compound	space group	case	theory	remark	result
transgranular (lattice) diffusion of Au in fcc Ir	-	-	PBEsol	the same calculation in r2SCAN missed its lab check	energy of the substitutional Au above the most stable state of Au there 0.00 eV; energy of the pair of substitutional Au and a vacancy on Ir sites above the most stable state of Au there 1.57 eV
atomic H adsorbed on Mo(321) precovered with 7.2 Br per nm²	-	1.11 nm² cell	r2SCAN+rVV10//rev-vdW-DF2	the same calculation in rev-vdW-DF2 missed its lab check on clean surfaces	formation energy (against H2(g)) -0.86 eV; change in adsorption energy from the clean surface (positive if weaker) 0.04 eV
polar Pca2₁ phase of ZrO2 with 6.25 cat.% Y and 6.25 cat.% V	-	unstressed, one Zr28Y2V2O64 SQS, uniform polarization inversion, SA-type oxygen displacement across the cation planes, Pbcm structure on the path	r2SCAN+rVV10	-	volume per cation site (at the transition state) 33.01 Å³; theoretical band gap (at the transition state) 2.14 eV
the aqueous cleavage of the Si-N bond of Si(NHSiH3)(OH)2-NHSiH3 (a cluster model of silicon nitride) by HO2⁻ (keeping its O-O bond)	-	3 further explicit waters, etchant at 1 mol/L, associative path	PBE0-D3(BJ)/SMD//B3LYP-D4	this method missed its lab check; the change with temperature is unreliable; ωB97M-V's Si-N barriers are far below those from measured etch rates	log10 of the Eyring rate per bond in s⁻¹ (80 °C, 1 mol/L of etchant) 3.5
the reaction Al(CH3)2Cl* → Al(CH3)2* + Cl* on Al-terminated θ-CuAl2(001) precovered with 2.2 hfac per nm²	-	1.83 nm² cell, hfac: hexafluoroacetylacetonate	harmonic transition-state theory on rev-vdW-DF2	this method missed its lab check on clean surfaces' barriers; the layer rearranges into a lower form than its reference; the layer has a lower arrangement that the search missed; the surface itself rearranges; counts from the reactant's rearranged layer; the top may be too high, as its layer is in a higher form than the reactant's; the search may have missed a lower arrangement of the layer; may be too fast, as any rise to the separated fragments isn't counted	log10 of the forward rate constant in s⁻¹ (200 °C) 7.2; log10 of the forward rate constant in s⁻¹ (300 °C) 8.2; log10 of the forward rate constant in s⁻¹ (400 °C) 8.9
monoclinic HfO2	P21/c	W on Hf's site next to Zr on Hf's site, charge +1, spin 1/2, about C1 symmetry, nucleus: O with 1 W at 1.91 Å and 2 Hf at 2.15 to 2.19 Å, 1.91 Å from the atom with the most spin	HSE06	-	isotropic ¹⁷O hyperfine coupling a 3.65 MHz; axial ¹⁷O hyperfine coupling b (A∥ = a + 2b) -6.00 MHz; quadrupole coupling eQVzz/h of ¹⁷O 2.68 MHz; field-gradient asymmetry η 0.83; net spin on the atom (in its Voronoi cell) 0.029 electrons; net s spin on the atom (in its PAW sphere) -0.001 electrons
amorphous oxide of In and Ga in the atomic ratio 1:5	-	In atom (bonded to 6 O; 2.88 Å from the defect) at an O vacancy (charge +2; the missing O was bonded to 2 In and 2 Ga; nearest metals Ga at 1.7 Å, Ga at 2.2 Å, In at 2.5 Å, In at 2.9 Å and Ga at 3.1 Å)	r2SCAN	not checked against measurements; a learned potential made the glass; includes a lasting rearrangement of the glass; without the cell's charged background, about 0.2 eV higher per unit of positive charge; with the core hole its sign may differ	initial-state In 1s binding-energy shift (relative to its element's mean in the defect-free film) -0.04 eV; initial-state In 1s binding-energy shift (relative to the same atom without the defect) -0.30 eV
amorphous tin zinc oxide (Sn:Zn = 1:2 in atomic ratio) with interstitial hydrogen	-	154-atom cell, configuration 1	HSE06	a learned potential made the glass; the activation energy is too high, to judge by measurements on In-Ga-Zn oxides	long-range migration barrier from the deepest site (charge +1) 1.29 eV